Calculated properties

r²SCAN gives tetragonal Cd2 Pm1 Sn1 (No. 123) an elastic shear modulus of 38 GPa and a Young's modulus (Y) of 95 GPa.
r2SCAN+rVV10 predicts that orthorhombic Cu1 Hf1 Se3 Tl1 (No. 63) has an elastic shear modulus of 27 GPa and a Young's modulus (Y) of 68 GPa.
r²SCAN predicts that tetragonal Bi2 I1 Lu1 O4 (No. 123) has an elastic shear modulus of 43 GPa and a Young's modulus (Y) of 108 GPa.
GGA-PBEsol predicts that MnP-type NiSi has an elastic shear modulus of 87 GPa and a Young's modulus (Y) of 226 GPa. In the lab, NiSi (Pnma) shows a Young's modulus of 132 GPa (average in polycrystalline thin film).
r2SCAN+rVV10 predicts that triclinic Ag1 As7 In24 Se24 (No. 1) has an elastic shear modulus of 15 GPa and a Young's modulus (Y) of 39 GPa.
r2SCAN+rVV10 predicts that LuBi(BO3)2 (R-3) has an elastic shear modulus of 58 GPa and a Young's modulus (Y) of 153 GPa.
r²SCAN predicts that monoclinic Ac7 Rh5 (No. 12) has an elastic shear modulus of 19 GPa and a Young's modulus (Y) of 51 GPa.
r²SCAN gives spinel MgGa2O4 (Fd-3m) an elastic shear modulus of 85 GPa and a Young's modulus (Y) of 222 GPa.